{"formula": "CH3C(O)CHCCH2* dissociating to CH3CCHCCH2* + O* on Al/Cu-terminated η2-CuAl(001) (b < c < a)", "xc": "rev-vdW-DF2", "remark": "the surface itself rearranges", "transition-state C–O bond length for the bond being broken [Å]": 2.17, "magnitude of the imaginary frequency at the transition state in the rigid-slab approximation [cm^-1]": 336, "net Bader charge of the adsorbate at the transition state [e]": -3.20, "ΔZPE‡ (forward) [eV]": -0.11}
{"formula": "reaction HCOOH* → HCO* + OH* on Ru(0001) precovered with 1.9 (MeCp) per nm²", "case": "1.59 nm² surface supercell", "xc": "rev-vdW-DF2", "transition-state C–O bond length for the bond being broken [Å]": 1.98, "magnitude of the imaginary frequency at the transition state in the rigid-slab approximation [cm^-1]": 266, "net Bader charge of the adsorbate at the transition state [e]": -0.85, "ΔZPE‡ (forward) [eV]": -0.04}
{"formula": "O-transfer step from adsorbed CCO to the Rh(100) surface, CCO* → C2* + O*", "xc": "rev-vdW-DF2", "transition-state C–O bond length for the bond being broken [Å]": 1.90, "magnitude of the imaginary frequency at the transition state in the rigid-slab approximation [cm^-1]": 447, "net Bader charge of the adsorbate at the transition state [e]": -1.08, "ΔZPE‡ (forward) [eV]": -0.10}
{"formula": "the reaction HCHO* → CH2* + O* on Si/Ti-terminated C54-TiSi2(131) (axes a < b < c)", "xc": "rev-vdW-DF2", "transition-state C–O bond length for the bond being broken [Å]": 1.89, "magnitude of the imaginary frequency at the transition state in the rigid-slab approximation [cm^-1]": 472, "net Bader charge of the adsorbate at the transition state [e]": -1.49, "ΔZPE‡ (forward) [eV]": -0.08}